Computed values

The band of the Si-H stretch of SiH bonded to two Ge and Si (one mode per cell) at the reacting site after the step Si-H* + Hf(NMe2)4 → Si-Hf(NMe2)3* + HNMe2 on H-saturated Si0.5Ge0.5(100)-(2×1) with one H per dimerized surface atom (1.2 nm² cell) was studied in r2SCAN+rVV10 (remark: one random arrangement of the alloy; the product may have lower forms), where its harmonic vibrational frequency equals 2140 1/cm, its Morse-corrected vibrational frequency equals 2059 1/cm and its ω_harm (D in place of H) equals 1539 1/cm.
gaseous FeF2⁺ (sextet, cation of: iron difluoride) was studied in ωB97X-D3(BJ), where its ω_harm (mode 1 of 3, numbered by increasing wavenumber) equals 119 1/cm, its ω_harm (mode 2 of 3, numbered by increasing wavenumber) equals 748 1/cm and its ω_harm (mode 3 of 3, numbered by increasing wavenumber) equals 889 1/cm.
gaseous CoO2⁺ (triplet, rearranged, cation of: cobalt dioxide) was studied in ωB97X-D3(BJ) (remark: lacks the spin-orbit correction), where its ω_harm (mode 1 of 3, numbered by increasing wavenumber) equals 368 1/cm, its ω_harm (mode 2 of 3, numbered by increasing wavenumber) equals 428 1/cm and its ω_harm (mode 3 of 3, numbered by increasing wavenumber) equals 1322 1/cm.
Within PBEsol, the band of the Si-Si stretch of SiH3 bonded to Si (mixed with the motion of the slab's own bonds; one mode per cell) at the reacting site after the step SiH4(g) → SiH3* + H* (at an adatom and the nearest rest atom (bare Si and bare Si)) on clean Si(111)-2×2 with adatoms (1.5 nm² cell) (remark: the product may have lower forms) is found to have a harmonic vibrational frequency of 447 1/cm.
Within PBEsol at r2SCAN's lattice, a complex of a Si-site vacancy and H at an interstitial site in alpha-quartz SiO2 in P3_221, no. 154 (charge -3, C1 symmetry, local vibrational mode: the highest of 3, mainly a stretch of O-H) (remark: may depend on the cell's size and k-points; rough, as the stretch pulls hard on its neighbours) is found to have a harmonic frequency of 1749 1/cm.
The band of the symmetric C-H stretch of CH3 bonded to Si (3 modes per cell) at the reacting site after the step C-H* + SiMe3(NMe2) → C-SiMe3* + HNMe2 on diamond(111), with one H on each top C atom (0.9 nm² cell) was studied in rev-vdW-DF2 (remark: the product may have lower forms), where its harmonic freq. (intensity-weighted avg.) equals 2924 1/cm.
Within rev-vdW-DF2, the band of the rock of SiH2 bonded to two Si (mixed with the motion of the slab's own bonds; torsion of SiH2 bonded to Si; the lower in wavenumber of 2 such; one mode per cell) at the reacting site after the step Si2H6(g) → Si2H5* + H* (at the two atoms of one dimer (bare Si and bare Si)) on clean Si0.75Ge0.25(001)-2×1 (2.4 nm² cell) (remark: the product may have lower forms; less sure, as it couples to atoms that were held) is found to have a harmonic vibrational frequency of 330 1/cm.
Within rev-vdW-DF2, the band of the wag of SiH2 bonded to two Ge (2 modes per cell) at the reacting site before the step H* + H* → H2(g) (with both atoms from the first of two neighbouring top atoms that aren't dimerised (SiH-H and SiH-H); each site atom also has an outer H) on H-covered Ge(001)-2×1, with its top layer of Si (2.6 nm² cell) is found to have a harmonic freq. (intensity-weighted avg.) of 623 1/cm.
Within RPBE at r2SCAN's lattice, Si at the In position in bixbyite In2O3 (charge +1, S6 symmetry, local vibrational mode: the 2nd highest of 3 found about its light atoms, in a phonon gap) (remark: its lab check passed, but had no case like this; further local modes may be missing; may lie within the host's longitudinal optical band) is found to have a harmonic frequency of 271 1/cm.
Within ωB97X-D3(BJ), gaseous FeI2 (name: iron diiodide) is found to have an ω_harm (mode 1 of 4, numbered by increasing wavenumber) of 53 1/cm, an ω_harm (mode 2 of 4, numbered by increasing wavenumber) of 55 1/cm, an ω_harm (mode 3 of 4, numbered by increasing wavenumber) of 160 1/cm and an ω_harm (mode 4 of 4, numbered by increasing wavenumber) of 365 1/cm.
Within ωB97X-D3(BJ), gaseous BCl2Br⁺ (doublet, cation of: bromodichloroborane) is found to have an ω_harm (mode 1 of 6, numbered by increasing wavenumber) of 151 1/cm, an ω_harm (mode 2 of 6, numbered by increasing wavenumber) of 203 1/cm, an ω_harm (mode 3 of 6, numbered by increasing wavenumber) of 374 1/cm, an ω_harm (mode 4 of 6, numbered by increasing wavenumber) of 402 1/cm, an ω_harm (mode 5 of 6, numbered by increasing wavenumber) of 701 1/cm and an ω_harm (mode 6 of 6, numbered by increasing wavenumber) of 1150 1/cm.
gaseous GeOCl⁻ (singlet, anion of: chlorooxogermanium) was studied in ωB97X-D3(BJ), where its ω_harm (mode 1 of 3, numbered by increasing wavenumber) equals 186 1/cm, its ω_harm (mode 2 of 3, numbered by increasing wavenumber) equals 258 1/cm and its ω_harm (mode 3 of 3, numbered by increasing wavenumber) equals 941 1/cm.
Within PBEsol at r2SCAN's lattice, a complex of C at the O position and W at the Hf position in monoclinic HfO2 in P2_1/c, no. 14 (charge 0, at a 3-fold site of O, C1 symmetry, local vibrational mode: the only one, mainly a stretch of W-C) (remark: its lab check passed, but had no case like this) is found to have a harmonic frequency of 1090 1/cm.
A complex of Y at the Al position and H at an interstitial site in alpha-Al2O3 in R-3c, no. 167 (charge +1, C1 symmetry, local vibrational mode: the 2nd highest of 3, a bend or wag of H across its bond to O) was studied in RPBE at r2SCAN's lattice, where its harmonic frequency equals 1233 1/cm.
Within HSE06 at r2SCAN's lattice, a complex of Cl at the C position and H at an interstitial site in 4H-SiC in P6_3mc, no. 186 (4H polytype, charge 0, Cs symmetry, local vibrational mode: the 2nd highest of 3, a bend or wag of H across its bond to Si) is found to have a harmonic frequency of 1436 1/cm.
Within ωB97X-D3(BJ), gaseous WO2H⁻ (singlet, anion of: hydridodioxotungsten) (remark: a ground state's spin is unsure) is found to have an ω_harm (mode 1 of 6, numbered by increasing wavenumber) of 117 1/cm, an ω_harm (mode 2 of 6, numbered by increasing wavenumber) of 272 1/cm, an ω_harm (mode 3 of 6, numbered by increasing wavenumber) of 617 1/cm, an ω_harm (mode 4 of 6, numbered by increasing wavenumber) of 935 1/cm, an ω_harm (mode 5 of 6, numbered by increasing wavenumber) of 987 1/cm and an ω_harm (mode 6 of 6, numbered by increasing wavenumber) of 1752 1/cm.
Within r2SCAN, a complex of a B-site vacancy and H at an interstitial site in c-BN (charge 0, C3v symmetry, local vibrational mode: the only one, mainly a stretch of N-H) is found to have a harmonic frequency of 3297 1/cm, a harmonic frequency with the defect's H replaced by D of 2408 1/cm and a harmonic frequency ω with nitrogen-15 substituted for one nitrogen-14 atom at a distance of 1.02 Å from the defect's hydrogen of 3290 1/cm.
The band of the antisymmetric Si-N stretch of N bonded to Hf and two Si (one mode per cell) at the reacting site after the step N-H* + Hf(OMe)4 → N-Hf(OMe)3* + MeOH on β-Si3N4(0001) with 6.0 NH2 and 6.0 NH per nm² (1.5 nm² cell) was studied in rev-vdW-DF2 (remark: such values missed their lab check in r2SCAN+rVV10; the product may have lower forms), where its harmonic vibrational frequency equals 1051 1/cm.
Within ωB97X-D3(BJ), gaseous MoHCl2⁺ (triplet, cation of: dichlorohydridomolybdenum) is found to have an ω_harm (mode 1 of 6, numbered by increasing wavenumber) of 91 1/cm, an ω_harm (mode 2 of 6, numbered by increasing wavenumber) of 174 1/cm, an ω_harm (mode 3 of 6, numbered by increasing wavenumber) of 476 1/cm, an ω_harm (mode 4 of 6, numbered by increasing wavenumber) of 483 1/cm, an ω_harm (mode 5 of 6, numbered by increasing wavenumber) of 570 1/cm and an ω_harm (mode 6 of 6, numbered by increasing wavenumber) of 2071 1/cm.
Within RPBE, a complex of N at the Se position and H at an interstitial site in 2H-WSe2 (2H polytype, at the measured lattice, charge 0, C3v symmetry, local vibrational mode: the 3rd highest of 5) is found to have a harmonic frequency of 574 1/cm.
gaseous SiS2⁻ (doublet, anion of: silicon disulfide) was studied in ωB97X-D3(BJ), where its ω_harm (mode 1 of 3, numbered by increasing wavenumber) equals 215 1/cm, its ω_harm (mode 2 of 3, numbered by increasing wavenumber) equals 536 1/cm and its ω_harm (mode 3 of 3, numbered by increasing wavenumber) equals 734 1/cm.
Within ωB97X-D3(BJ), gaseous AlBr2⁺ (singlet, cation of: aluminium dibromide) is found to have an ω_harm (mode 1 of 4, numbered by increasing wavenumber) of 117 1/cm, an ω_harm (mode 2 of 4, numbered by increasing wavenumber) of 120 1/cm, an ω_harm (mode 3 of 4, numbered by increasing wavenumber) of 267 1/cm and an ω_harm (mode 4 of 4, numbered by increasing wavenumber) of 694 1/cm.
gaseous V(NH2)⁻ (quartet, anion of: amidovanadium) was studied in ωB97X-D3(BJ), where its ω_harm (mode 1 of 6, numbered by increasing wavenumber) equals 338 1/cm, its ω_harm (mode 2 of 6, numbered by increasing wavenumber) equals 461 1/cm, its ω_harm (mode 3 of 6, numbered by increasing wavenumber) equals 575 1/cm, its ω_harm (mode 4 of 6, numbered by increasing wavenumber) equals 1545 1/cm, its ω_harm (mode 5 of 6, numbered by increasing wavenumber) equals 3514 1/cm and its ω_harm (mode 6 of 6, numbered by increasing wavenumber) equals 3605 1/cm.
Within RPBE at r2SCAN's lattice, a complex of Mg at the Zr position and H at an interstitial site in baddeleyite (ZrO2) (charge -1, C1 symmetry, local vibrational mode: the highest of 2, mainly a stretch of O-H) (remark: rough, as the stretch pulls hard on its neighbours) is found to have a harmonic frequency of 3117 1/cm.